We ran r2SCAN+rVV10 on the band of the Al-O stretch of OH bonded to Al (mixed with the bend of OH bonded to Al; the 3rd highest in wavenumber of 3 such; one mode per cell) on OH-terminated amorphous Al2O3 (7.2 OH nm⁻²) (cell area 1.1 nm²) (remark: one small patch, and a learned potential made the glass; less sure, as it couples to atoms that were held) and found that its share of the assigned vibration in the band is 25 %.
When Re on Ti's site at the I2 stacking fault on (0001) in Ti in P63/mmc is calculated with DFT-r2SCAN (remark: this method missed its lab check; a lower structure may be missing), the change in fault energy per 1% of sites, estimated for a dilute random solid solution is -15.4 mJ/m².